First-principles data

rev-vdW-DF2 run on ordered PtS0.25Se1.25Te0.5 (Pm, #6), neutral platinum vacancy (VPt) (next to 1 S, 3 Se and 2 Te), 24-atom supercell, referenced to the pure elements finished: E_form = 2.36 eV
MEAM (force field) run on Mn3Co (P4/mmm, #123) (remark: without LO-TO splitting) finished: highest optical phonon frequency at Γ = 212 cm^-1